First-principles data

When thallium cobalt neptunium sulfide (TlCoNpS3) in Cmcm is calculated with r2SCAN, the principal EFG component Vzz at the Tl site is 3.73 ×10²¹ V/m², the asymmetry parameter η of the Tl EFG tensor is 0.83, the principal EFG component Vzz at the Co site is 3.24 ×10²¹ V/m², the asymmetry parameter η of the Co EFG tensor is 0.59, the Co quadrupolar coupling constant CQ (absolute value) is 32.9 MHz and the position of the highest-frequency peak in the cobalt NQR spectrum is 6.79 MHz.
We ran r2SCAN on silver zirconium sulfide (AgZr3S6) in R-3 and found that its principal EFG component Vzz at the Ag site is -0.40 ×10²¹ V/m², its asymmetry parameter η of the Ag EFG tensor is 0.00, its principal EFG component Vzz at the S site is 2.74 ×10²¹ V/m², its asymmetry parameter η of the S EFG tensor is 0.18, its S quadrupolar coupling constant CQ (absolute value) is 4.60 MHz and its position of the highest-frequency peak in the sulfur NQR spectrum is 2.31 MHz.
We ran r2SCAN on the Ba-Pd-Zn compound BaPdZn in P63/mmc and found that its principal EFG component Vzz at the Ba site is -7.18 ×10²¹ V/m², its asymmetry parameter η of the Ba EFG tensor is 0.00, its Ba quadrupolar coupling constant CQ (absolute value) is 41.0 MHz, its position of the highest-frequency peak in the barium NQR spectrum is 20.5 MHz, its principal EFG component Vzz at the Pd site is 6.29 ×10²¹ V/m² and its asymmetry parameter η of the Pd EFG tensor is 0.00.
When HfTiRh in P4/nmm is calculated with r2SCAN, the principal EFG component Vzz at the Hf site is 5.24 ×10²¹ V/m², the asymmetry parameter η of the Hf EFG tensor is 0.00, the Hf quadrupolar coupling constant CQ (absolute value) is 427 MHz, the position of the highest-frequency peak in the hafnium NQR spectrum is 91.5 MHz, the principal EFG component Vzz at the Ti site is 0.83 ×10²¹ V/m² and the asymmetry parameter η of the Ti EFG tensor is 0.00.
We ran r2SCAN+rVV10 on Y6GeSe4 in Cmcm and found that its principal EFG component Vzz at the Ge site is -7.54 ×10²¹ V/m², its asymmetry parameter η of the Ge EFG tensor is 0.92, its Ge quadrupolar coupling constant CQ (absolute value) is 35.8 MHz and its position of the highest-frequency peak in the germanium NQR spectrum is 5.53 MHz.
When K6BaO4 in P63mc is calculated with r2SCAN, the principal EFG component Vzz at the Ba site is 0.71 ×10²¹ V/m², the asymmetry parameter η of the Ba EFG tensor is 0.00, the Ba quadrupolar coupling constant CQ (absolute value) is 4.03 MHz and the position of the highest-frequency peak in the barium NQR spectrum is 2.01 MHz.
When Ca3SbO6 in C2/m is calculated with r2SCAN, the principal EFG component Vzz at the Sb site is 7.64 ×10²¹ V/m², the asymmetry parameter η of the Sb EFG tensor is 0.22, the Sb quadrupolar coupling constant CQ (absolute value) is 100 MHz and the position of the highest-frequency peak in the antimony NQR spectrum is 29.8 MHz.
When the Hf-Ag-Zn compound HfAgZn in P-6m2 is calculated with r2SCAN, the principal EFG component Vzz at the Zn site is 6.70 ×10²¹ V/m², the asymmetry parameter η of the Zn EFG tensor is 0.00, the Zn quadrupolar coupling constant CQ (absolute value) is 19.8 MHz and the position of the highest-frequency peak in the zinc NQR spectrum is 5.93 MHz.
When strontium uranium zirconium sulfide (SrUZrS6) in P-31c is calculated with r2SCAN+rVV10, the principal EFG component Vzz at the Zr site is -2.39 ×10²¹ V/m², the asymmetry parameter η of the Zr EFG tensor is 0.00, the Zr quadrupolar coupling constant CQ (absolute value) is 10.2 MHz, the position of the highest-frequency peak in the zirconium NQR spectrum is 3.05 MHz, the principal EFG component Vzz at the S site is 1.39 ×10²¹ V/m² and the asymmetry parameter η of the S EFG tensor is 0.64.
When Pd4In3Ga in R3 is calculated with r2SCAN, the principal EFG component Vzz at the In site is -8.46 ×10²¹ V/m², the asymmetry parameter η of the In EFG tensor is 0.28, the In quadrupolar coupling constant CQ (absolute value) is 158 MHz, the position of the highest-frequency peak in the indium NQR spectrum is 26.2 MHz, the principal EFG component Vzz at the Ga site is -7.63 ×10²¹ V/m² and the asymmetry parameter η of the Ga EFG tensor is 0.00.
We ran r2SCAN on the Ag-Zn-Ga compound Ag2ZnGa2 in Cmc21 and found that its principal EFG component Vzz at the Zn site is 2.90 ×10²¹ V/m², its asymmetry parameter η of the Zn EFG tensor is 0.37, its Zn quadrupolar coupling constant CQ (absolute value) is 8.56 MHz and its position of the highest-frequency peak in the zinc NQR spectrum is 2.50 MHz.
We ran r2SCAN on Ac(SeO3)Cl in Pnma and found that its principal EFG component Vzz at the Ac site is 16.5 ×10²¹ V/m², its asymmetry parameter η of the Ac EFG tensor is 0.88, its principal EFG component Vzz at the Se site is -35.9 ×10²¹ V/m², its asymmetry parameter η of the Se EFG tensor is 0.15, its principal EFG component Vzz at the Cl site is 3.04 ×10²¹ V/m² and its asymmetry parameter η of the Cl EFG tensor is 0.38.